DFT results

Formula & Space group & System & Functional & Remark & A(¹¹⁹Sn) principal value (smallest in magnitude) [MHz] & ¹¹⁹Sn hyperfine A-tensor eigenvalue with the second-largest absolute value [MHz] & A(¹¹⁹Sn) principal value (largest in magnitude) [MHz] \\
\hline
rutile tin dioxide & P4$_2$/mnm, No. 136 & Nb on the Sn site paired with a Sn monovacancy, charge -2, spin 1/2, about C1 symmetry, nucleus: Sn with 6 O at 1.93 to 2.12 Å, 2.1 Å from the atom with the most spin & DFT-HSE06 & the isotropic part lacks core polarization & 146 & 148 & 165 \\